With LAK on r2SCAN geometries, we obtain for an O atom (bonded to 2 Ga and 2 Zn; 3.37 Å from the defect) at interstitial H (charge -1; as a hydroxyl; nearest metals Ga at 2.2 Å, In at 2.5 Å, Zn at 2.6 Å, Ga at 2.7 Å and Ga at 2.8 Å) in amorphous InGaZnO4 quenched at 3 K/ps (remark: such values missed their lab check; a learned potential made the glass; it may ionize in a larger cell; metals trap two of the electrons, and in HSE06 such forms are almost never as stable as charge +1; includes a lasting rearrangement of the glass) a C_Q(¹⁷O) of 4.20 MHz. With HSE06 ΔSCF on r2SCAN+rVV10 geometries, we obtain for an N atom (in C11H25HfN3; bonded to H, 2 C and Hf; donating an H bond to O; N-C 1.47 to 1.48 Å, N-Hf 2.31 Å) of reacted HfCp(NMe2)3 (turned into C11H25HfN3 (with H2 from the slab, on O)) on α-quartz SiO2(0001) with a geminal silanol density of 9.7 nm⁻² (surface coverage 0.70 nm⁻²) (remark: its lab check passed, but had no case like this; other products may be lower) an EB(N 1s) (adsorbate-free surface E_vac = 0, calibrated to one experimental line) of 405.45 eV.